Within LAK on r²SCAN geometries, an H atom (neighbours Ga at 1.60 Å (which has 3 O); nearest O at 2.69 and 2.76 Å) at an O vacancy holding one H (charge 0; as H on metal; the missing O was bonded to 2 Ga and 1 Zn; nearest metals Ga at 1.8 Å, Ga at 2.0 Å, Zn at 2.4 Å, Ga at 3.6 Å and Ga at 3.6 Å) in amorphous Ga-Zn oxide (Ga:Zn = 2:1) (remark: not checked against measurements; a learned potential made the glass; it may ionize in a larger cell; this form is never the stable one in HSE06) is found to have an A_iso(¹H) of 9.1 MHz, an A_min(¹H) (hyperfine principal value of smallest magnitude) of -1.9 MHz, a ¹H HFCC (intermediate-magnitude principal component) of -2.4 MHz and a principal ¹H hyperfine coupling constant of greatest magnitude of 31.5 MHz. CO adsorbed on Si-terminated Mo3Si(110) precovered with 3.0 CO per nm² (periodic surface cell of 1.35 square nanometres) was studied in rev-vdW-DF2, where its shortest C–Mo bond length between adsorbate and surface equals 2.03 Å and its C-O bond length of the adsorbed species equals 1.16 Å. Within HSE06 on r²SCAN geometries, an extra Co atom in amorphous ZrSiO4 (charge +3, Fermi level at mid-gap, mean over cells' lowest sites) (remark: not checked against measurements; a learned potential made the glass) is found to have an insertion energy relative to an isolated Co atom of -2.45 eV. the gas-phase dissociation MoO2H(iPr-amd) → MoO2H + iPr-amd (iPr-amd: N,N'-diisopropylacetamidinato) was studied in PBE0-D3(BJ)//ωB97X-D3(BJ) (remark: not checked against measurements), where its BDE(0 K) equals 4.60 eV. the reaction ZrCpCl3(g) + 5 AlH3(N(CH3)3)(g) → ZrAl3(s) + AlCp(g) + AlCl3(g) + 5 N(CH3)3(g) + 15/2 H2(g) was studied in r²SCAN+rVV10//rev-vdW-DF2 (remark: this method missed its lab check, putting depositions too far uphill), where its ΔE_rxn (electronic) equals 1.89 eV, its thermodynamic driving force as ΔG of reaction at 200 °C, each gas at 1 bar equals -3.32 eV, its thermodynamic driving force as ΔG of reaction at 300 °C, each gas at 1 bar equals -4.32 eV and its thermodynamic driving force as ΔG of reaction at 400 °C, each gas at 1 bar equals -5.33 eV. Within ωB97M-V/SMD//B3LYP-D4, the 2nd intermediate of water cleaving the Si–O bond of SiF3–OSi(OH)3 (cluster model, SiO2) in aqueous solution (1 further explicit water, in pure water, associative path; at this point: adduct) is found to have a Wiberg index of the scissile Si–O bond to the leaving group of 0.66, an intrinsic atomic orbital partial charge on the central silicon atom of 2.02 e and an intrinsic atomic orbital (IAO) charge of the departing oxygen of -1.03 e. A surface Ga atom (bonded to 3 O, and to Cl of the adsorbate; 0.1 Å below the adsorbate-free surface's top heavy atom; Ga-O 1.76 to 1.87 Å, Ga-adsorbate Cl 2.36 Å) beside reacted SiMe3Cl (split into C3H9Si (on O) and Cl (on Ga)) on clean β-Ga2O3(010) surface (coverage = 0.73/nm2) was studied in r²SCAN ΔSCF on r²SCAN+rVV10 geometries (remark: its lab check passed, but had no case like this; the surface is metastable, as it has a lower form; its calibration, in a metal, may not carry over; other products may be lower), where its Ga 2p3/2 BE (vs. E_vac of the adsorbate-free surface, one-point calibration to experiment) equals 1123.21 eV. Within r²SCAN + one-dimensional multiphonon theory with HSE06 coupling, a C interstitial (C_i) in baddeleyite (ZrO2) (spin-polarized, total moment 1 μB at charge state -1 and 0 μB at charge state -2, not the lowest-energy structure but a metastable one at charge state -1) (remark: one charge is never the lowest (negative U); the host also self-traps holes; from an extrapolated curve; other routes probably dominate; such values missed their lab check badly, and real capture can be far faster) is found to have a hole-capture cross section of the -2 charge state at 300 K, direct multiphonon process of 1.2e-19 cm². The F-C pair (FO–CO) in corundum (Al2O3) (charge -3, C1 symmetry, atom: the defect's F, with 2 Al as neighbours) was studied in r2SCAN, where its largest principal self-force constant with all other atoms frozen equals 18.8 eV/Å², its self-force constant along the middle principal axis with the rest of the lattice frozen equals 12.2 eV/Å² and its smallest eigenvalue of the on-site force-constant matrix with all other atoms held fixed equals 8.32 eV/Å². F_i at the Sb-terminated core of the 30° Shockley partial in cubic GaSb in F-43m, #216 (Burgers vector 1/6⟨112⟩, line along ⟨110⟩, glide plane (111), core structure: glide set, with its core atoms paired along the line, one defect per 17.3 Å of line) was studied in r2SCAN, where its nearest-neighbour distance of F in the bulk, charge state -1 equals 2.02 Å and its net charge on the fluorine atom from Löwdin population analysis, for the bulk defect with total charge -1 equals -0.56 e. N-terminated ε-TaN(10-11) with Sb in place of one N atom in the top plane (Sb displaced from the lattice site after relaxation) was studied in r²SCAN+rVV10 on rescaled rev-vdW-DF2 geometries (remark: the same calculation in rev-vdW-DF2 missed its lab check on pure metals; metastable, as the impurity lies lower away from the site), where its substitution energy of Sb for N, Sb from gaseous SbH3 minus 3/2 H2, N returned to gaseous NH3 minus 3/2 H2 equals -0.71 eV and its impurity segregation energy, E(this site) − E(same site type 4.8 Å deep) equals -9.62 eV. the Cl_O defect in a-Ga-Zn-O (Ga/Zn = 1/2) was studied in HISS (remark: a learned potential made the glass; not checked against measurements), where its standard deviation over sites of the Fermi level, counted upwards from the conduction band minimum, at which the ion takes two electrons and parts into a neutral O vacancy and a distant ion (charge +1) equals 0.23 eV.